Computed values

1. Al₃GeLa₂ (space group P-6m2): optB86b-vdW (remark: doubtful: it includes the strain energy of another functional's geometry) formation energy -0.61 eV atom⁻¹
2. SrMnGe (space group P4/nmm), -2% uniaxial strain along [001]: AM05 net magnetic moment μ 0.73 Bohr magnetons per atom
3. InGaAl4P2As4 (space group Cm), +3% biaxial strain in the (100) plane, other dimensions held: GFN1-xTB (tight binding) E(ε) − E(0) 16.78 meV/atom, mean in-plane stress σ_∥ (positive = tensile) 3.840 GPa
4. PtCd5 (space group P-6m2): SCAN volume 19.6 A^3/atom
5. ordered K₀.₅Na₀.₅BaBr₃ (space group R3), (0001) biaxial strain, ε = -0.75%: optPBE-vdW calculated lowest direct band-gap energy E_dir 4.476 eV
6. AgCu₆Si (space group P-6m2): HSE06 (remark: doubtful: it includes the strain energy of another functional's geometry) formation energy 0.01 eV atom⁻¹
7. chalcopyrite copper aluminium diselenide: HSE06 calculated band gap 2.28 eV; vs measured: band gap 2.7 eV (chalcopyrite, 298 K)
8. ordered ZnGeP₁.₅As₀.₅ (space group C2): PET-OMAD-S (machine-learned potential) K_0 77 GPa
9. ordered Cd₀.₂Mg₀.₆Zn₀.₂S₀.₄Te₀.₆ (space group Cm), (001) biaxial strain, ε = -2.4%: HISS calculated band gap 2.44 eV
10. InSb₂Zr (space group Amm2): PBEsol ν_VRH 0.282, longitudinal wave velocity of the polycrystalline aggregate 4.179 km/s, isotropic aggregate V_S 2.304 km/s, Debye temperature from elastic constants 264.4 K
11. AsFrN₂ (space group Fd-3m): PET-MAD-S 1.6 (machine-learned potential) formation energy 0.18 eV atom⁻¹
12. BaMn₂OSb₂ (space group P4/mmm): PBEsol+DMFT maximum long-time d-shell magnetic moment in the paramagnetic phase 3.586 Bohr magnetons, maximum instantaneous local moment of a d shell 3.763 Bohr magnetons
13. La3As2S (space group P-3m1): HSE06 near-Fermi-level density of states (DOS, window half-width ≈ 0.2 eV) 0.268 states/eV per atom, Hill-averaged shear modulus G_H 44.90 GPa, Young's modulus (Voigt–Reuss–Hill average) 112.0 GPa, C11 131.8 GPa, C12 39.39 GPa, C13 52.48 GPa
14. Ag₂HfIn (space group F-43m): PBEsol near-Fermi-level density of states (DOS, window half-width ≈ 0.2 eV) 0.488 states/eV per atom, Fermi velocity averaged over the Fermi surface 4.960 10⁵ m/s, Hill-averaged shear modulus G_H 23.58 GPa, Young's modulus (Voigt–Reuss–Hill average) 66.19 GPa, C11 119.6 GPa, C12 111.4 GPa
15. W2TiSi2C5 (space group R3m), +3% uniaxial strain along [0001], other dimensions held: r2SCAN lowest optical-branch frequency at the BZ center (negative for an imaginary mode) 51.21 cm-1
16. Ca₆S₂Se₃ (space group C2/m): MACE-MPA-0+D3(BJ) (machine-learned potential) Hill-averaged shear modulus G_H 30.98 GPa, Young's modulus (Voigt–Reuss–Hill average) 75.94 GPa, maximum zone-centre vibrational frequency of the computational cell 228.6 cm-1, mixing energy relative to Ca₆S₅ and Ca₆Se₅ in the C2/m structure 14.29 meV/atom, ν_VRH 0.226, longitudinal wave velocity of the polycrystalline aggregate 5.273 km/s
17. KInW2O8 (space group P-3m1), on the lattice of RbInW2O8: r2SCAN avg. NN distance r_NN 1.902 Å, mean distance between the potassium site and the 20 closest atoms 3.468 Å
18. chalcopyrite CuTe₂Tl: PET-MAD-S 1.6 (machine-learned potential) K_0 45 GPa
19. ordered Ga₀.₅Al₀.₅P₀.₅Sb₀.₅ (space group P-4m2): PET-OMAD-S (machine-learned potential) (remark: without LO-TO splitting) highest phonon wavenumber at q = 0 (without LO–TO splitting) 388 cm-1
20. Mo₂Nb₄Ta₃ (space group P-3m1): PBEsol (remark: without LO-TO splitting) highest phonon wavenumber at q = 0 (without LO–TO splitting) 220 cm-1
21. Fe₇Ga (space group Fm-3m): PBEsol (remark: doubtful: the cell isn't fully relaxed) formation energy 0.03 eV atom⁻¹
22. SrNbIr2Al (space group I-4m2): PET-MAD-S 1.6 (machine-learned potential) (remark: without LO-TO splitting) highest phonon wavenumber at q = 0 (without LO–TO splitting) 309 cm-1
23. BaNb₂O₈Ti (space group P-3m1), +3% [11-20] uniaxial strain, lateral dimensions fixed: PET-OMat-S+D3(BJ) (machine-learned potential) E(ε) − E(0) 6.270 meV/atom, uniaxial normal stress (compression negative) 3.814 GPa
24. AgAu₆Pd (space group I4/mmm): HSEsol calculated band gap 0.00 eV
25. Hf₄Ru (space group I4/m), P = 6 GPa: r2SCAN near-Fermi-level density of states (DOS, window half-width ≈ 0.2 eV) 0.990 states/eV per atom
26. L12 MnPt3 (space group Pm-3m), -0.8% biaxial strain in the (110) plane: PBEsol near-Fermi-level density of states (DOS, window half-width ≈ 0.2 eV) 0.821 states/eV per atom, Fermi velocity averaged over the Fermi surface 4.023 10⁵ m/s, degree of spin polarisation around E_F 31.31 %, maximum site-projected spin moment 3.747 Bohr magnetons, E(ε) − E(0) 2.431 meV/atom, mean in-plane stress σ_∥ (positive = tensile) -3.398 GPa; vs measured: unstrained MnPt3 (Cu3Au type, Pm-3m): ordered moment 3.6 μB (for Mn, 77 K, neutron diffraction and magnetization)
27. HgBiP (space group P3m1): PET-OMAD-S (machine-learned potential) K_0 38 GPa
28. BaGe₂I₆ (space group R-3m): rVV10 K_0 17 GPa
29. ScPd2Ag (space group P4/mmm): r2SCAN unit-cell parameter a 4.135 Å, lattice constant c 3.801 Å, volumetric mass density 9.343 g/cc, avg. NN distance r_NN 2.808 Å
30. Cl₆SrTh (space group R-3), +2.25% shear, axes [11-20] and [0001]: MS0 E(ε) − E(0) 0.576 meV/atom, shear stress 0.246 GPa
31. Al₃Hf₂Ir₃Mg₃Zr (space group Imm2): HSE06 average distance between Hf and its 8 nearest neighbours 2.765 Å
32. InGa2P3 (space group I-4m2), +1.2% biaxial strain in the (001) plane: r2SCAN lowest optical-branch frequency at the BZ center (negative for an imaginary mode) 73.61 cm-1, orientation-averaged phonon thermal conductivity at 300 K 48.84 W/m·K, κ_L (⊥ c, 300 K) 55.15 W/m·K, direction-averaged lattice contribution to the thermal conductivity at 300 K with every element isotopically pure 50.84 W/m·K